DFT results

1. Al2Sc2YN5 [R3m]: r²SCAN average volume per atom 10.8 Å³ per atom
2. Al3Cu2Ni [Fmm2]: PET-OMat-S (machine-learned potential) formation energy from the elements -0.16 eV per atom
3. Sn3S4Se2 [C2/m], C2/m atomic arrangement with 50% mixed pairs: PBE+D3(BJ) average volume per atom 23.5 Å³ per atom
4. chalcopyrite silver indium selenide, -1% (001) biaxial strain: GGA-PBEsol out-of-plane strain normal to (001) 1.488 %